[r²SCAN] Nb2AuSn (space group P4/mmm): unscreened intraband plasma energy = 4.58 eV, lowest of the three principal unscreened plasma energies = 3.58 eV, first (lowest) plasmon energy = 15.97 eV, LSPR quality factor −ε′/ε″ (λ = 633 nm) = 0.06, solar absorptance of an opaque sample = 43 %, visible transmittance T_vis at a film thickness of 10 nm = 28 %
[HSE06] NaCdAlF6 (space group Pnma): computed direct band gap = 7.15 eV, computed E_g^SOC = 7.11 eV